TiSmO2S in P4/mmm by DFT (PBE) => ρ 5.724 g/cm3, ⟨d_NN⟩ 2.234 Å, a 3.962 Å, c lattice constant 4.849 Å, ⟨d_NN⟩ (Sm site, 12-fold coordination) 3.021 Å
TiNbSiGe in Pmm2 by DFT (PBEsol) => ρ 6.500 g/cm3, ⟨d_NN⟩ 2.598 Å, a 3.578 Å, unit-cell parameter b 3.766 Å, c lattice constant 4.579 Å, ⟨d_NN⟩ (Nb site, 12-fold coordination) 2.822 Å
Pd2InAs (palladium indium arsenide) in Pmn2_1 by r2SCAN meta-GGA => ρ 9.361 g/cm3, ⟨d_NN⟩ 2.591 Å, a 3.603 Å, unit-cell parameter b 6.262 Å, c lattice constant 6.330 Å, ⟨d_NN⟩ (As site, 6-fold coordination) 2.583 Å
Cd2BiCl (cadmium bismuth chloride) in R-3m by DFT (PBE) => ρ 6.662 g/cm3, ⟨d_NN⟩ 3.057 Å, a 4.372 Å, c lattice constant 21.20 Å, ⟨d_NN⟩ (Bi site, 6-fold coordination) 3.032 Å
Sr2TiSnO6 (strontium titanium tin oxide) in P4/mmm by rVV10 => ρ 5.542 g/cm3, ⟨d_NN⟩ 2.149 Å, a 4.039 Å, c lattice constant 8.040 Å, ⟨d_NN⟩ (Sr site, 8-fold coordination) 2.825 Å
GeSnO3 in Pm-3m by DFT (PBEsol) => ρ 6.145 g/cm3, ⟨d_NN⟩ 2.173 Å, a 4.014 Å, ⟨d_NN⟩ (Ge site, 12-fold coordination) 2.838 Å
Hf3NbO8 in P-4m2 by DFT (PBE) => ρ 9.426 g/cm3, ⟨d_NN⟩ 2.057 Å, a 3.583 Å, c lattice constant 10.38 Å, ⟨d_NN⟩ (Nb site, 4-fold coordination) 2.043 Å
vacancy-ordered double perovskite rubidium hexachlorozirconate by DFT (PBE) => ρ 2.751 g/cm3, ⟨d_NN⟩ 2.753 Å, a 10.47 Å, ⟨d_NN⟩ (Rb site, 12-fold coordination) 3.703 Å; vs measured: density = 2.94 g/cm³ (298 K), a = 10.2 Å (K2PtCl6 type (J1_1))